Computed values

Within rev-vdW-DF2, the formation of SiH2CH3* and H* from SiH3CH3* on the Ni/Si-terminated NiSi(111) slab with Cl preadsorbed at an areal density of 6.9 nm⁻² (slab cell with a surface area of 1.16 nm²) (remark: the saddle has no imaginary mode on a rigid slab; the surface itself rearranges) is found to have a Si-H distance in the transition state (breaking bond) of 2.10 Å, a net Bader charge on the adsorbate in the transition state of -0.12 e and a zero-point correction to the forward barrier of -0.09 eV.